Calculations on rhombohedral CrBr3 with r2SCAN+U+rVV10 shifted to the HSE06 gap yield a long-wavelength refractive index of 2.18, a high-frequency dielectric constant of 4.76, a 589 nm refractive index of 2.32, a long-wavelength birefringence of 0.088, an optical birefringence at 589 nm of 0.115 and an Abbe number Vd of 9.6.